First-principles data

La(OAc)2 + OAc dissociation channel of the isolated La(OAc)3 molecule / ωB97M-V//ωB97X-D3(BJ) (remark: not checked against measurements) / bond dissociation energy (BDE) at 0 K 6.11 eV
the reaction Ru(chd)(CO)3* → Ru(cyclo[CH2CHCHCHCHCH])(CO)3* + H* on Ru(0001) precovered with 3.8 CO per nm², 1.59 nm² cell, chd: 1,3-cyclohexadiene / RPBE//rev-vdW-DF2 (remark: it binds differently on the clean surface) / transition-state destabilisation relative to the clean surface, both energies referenced to the gas (positive = less stable) 0.81 eV
a Si vacancy near the interface of Si2N2O on Si(001), 5.0 Å into the Si from interface 2, at a site bonded to 4 Si / r2SCAN (remark: one site in one model; a nearby site is lower; a lower state of another sort isn't counted; its rebonding leaves an atom further out short of a bond; not converged with the cell's size; the same calculation in HSE06 missed its lab check) / effective electron correlation energy, U_eff, of the defect in charge state +1 0.04 eV / effective electron correlation energy, U_eff, of the defect in charge state 0 0.84 eV
Si at the Σ13 (431)[-111] symmetric tilt grain boundary in bcc W, one solute atom per 1.02 nm² / PBEsol (remark: only its sign in r2SCAN was checked against measurements) / change in ideal work of separation per segregant atom, Rice-Wang thermodynamic model, segregant at its most favourable site on either fracture surface (negative if embrittling) -0.96 eV
amorphous In-Zn-O with In:Zn = 5:1, O atom (bonded to 4 In; 2.36 Å from the defect) at an O vacancy with one H 2.3 Å away (charge -1; as H on metal; the missing O was bonded to 1 In and 2 Zn; the metals nearest to the vacant site are Zn at 1.5 Å, Zn at 1.6 Å, In at 1.8 Å, In at 3.0 Å and In at 3.7 Å) / r2SCAN (remark: not checked against measurements; a learned potential made the glass; it may ionize in a larger cell; metals trap two of the electrons, and in HSE06 such forms are almost never as stable as charge +1; without the cell's charged background, about 0.2 eV higher per unit of positive charge; with the core hole its sign may differ) / initial-state oxygen 1s core-electron binding energy minus its mean value in the film without defects -0.22 eV / initial-state ΔBE(O 1s) vs. the same atom without the defect -0.31 eV
gaseous Ir(SiHCl2)Cl2 / PW6B95-D3(BJ)//ωB97X-D3(BJ) (remark: the singlet is spin-contaminated, so the true gap may be twice this; strong spin-orbit coupling is left out) / ΔE(triplet → singlet) 16.8 kJ mol⁻¹
2H-phase WSe2 (P63/mmc) with 1% F-for-Se substitution (dopant concentration 3.2×10²⁰ cm⁻³), bulk, supercell with neutral dopants, fixed undoped r2SCAN+rVV10 lattice, Wyckoff site symmetry m, spin-orbit coupling omitted / TASK on r²SCAN+rVV10 geometries (remark: not checked against measurements; another form is close in energy, and other methods may prefer it) / shift of the valence band maximum on doping, referenced to the host atomic cores -0.002 eV / fraction of spectral weight preserved at the valence band edge 99 % / atom-projected weight of F at the valence band edge E_V 0.1 % / E_v(minority spin) − E_v(majority spin) 0.012 eV / CBM shift upon doping, with host-core alignment 0.001 eV / band-unfolding weight of the CBM state 94 %
β-gallium sesquioxide, complex formed by a substitutional Si impurity at the Ga site and a substitutional Ti impurity at the Ga site, charge +1, spin 1/2, on the Ga site with 4 O at a mean 1.84 Å and the Ga site with 6 O at a mean 2.00 Å, about Cs symmetry, nucleus: Ga with 6 O at 1.93 to 2.08 Å, 3.07 Å from the atom with the most spin, mean of 2 alike / DD-PBE0 on HSE06 geometries / C_Q(⁶⁹Ga) -7.73 MHz / net spin within the atom's Voronoi cell 0.006 electrons